First-principles data

| crystal | method | Ta-L bond length in the reactant (L = leaving ligand, bound through P) [Å] | overall Wiberg-Mayer bond order between the leaving ligand and the rest of the complex | relaxed force constant of the breaking bond [N/m] | net charge on the dissociating ligand in the undissociated reactant from Bader analysis [e] | electronic dissociation energy to frozen fragments [kJ mol⁻¹] |
|---|---|---|---|---|---|---|
| gas-phase reaction TaCl5(PMe3) → TaCl5 + PMe3 | PBE0-D3(BJ) | 2.692 | 0.49 | 113 | 0.23 | 197 |